1. Fe16SnSi15O48 (P1): r²SCAN+U elastic shear modulus 47 GPa, Young's modulus (Y) 120 GPa
2. Cu<sub>6</sub>ZnO<sub>8</sub> (No. 225): r²SCAN (remark: the magnetic order is undecided) largest local moment 0.46 μB, μ<sub>0M</sub> 0.12 T, Fermi-level spin polarization magnitude 51 %, lowest energy among non-FM spin configurations, referenced to FM -10 meV per magnetic atom
3. Ge<sub>9</sub>O<sub>17</sub> (No. 4): a learned potential, on slabs that it relaxed and DFT didn't mean surface energy γ of the equilibrium morphology (slabs relaxed by ML force field, not by DFT) 0.87 J/m^2, area fraction of the dominant facet family in the Wulff shape (MLIP-relaxed slabs, no DFT relaxation) 53 %, flatness of the Wulff construction from slabs optimized with a machine-learned interatomic potential and not with DFT 2.35, equilibrium crystal shape (ECS) elongation from MLFF-relaxed slabs without DFT relaxation 1.11, equilibrium morphology sphericity (slabs optimised by ML potential, not by DFT) 0.77
4. Bi3Pd3O11 (Pn-3): r²SCAN elastic shear modulus 67 GPa, Young's modulus (Y) 175 GPa
5. BSCl(410) slab (No. 62): r²SCAN+rVV10 surface energy σ 0.21 J/m^2
6. LiNbO3-type MgSnO<sub>3</sub>: HSE volume per atom 11.1 Å³ per atom
7. Ag<sub>12</sub>Ir<sub>11</sub>SbS<sub>24</sub> (No. 164): r²SCANh ρ 7.47 g/cm^3, energy relative to the most stable decomposition products 30 meV per atom
8. KLuZrO<sub>4</sub> (No. 113): r²SCAN ρ 5.88 g/cm^3, energy relative to the most stable decomposition products 44 meV per atom, E<sub>coh</sub> 6.49 eV atom⁻¹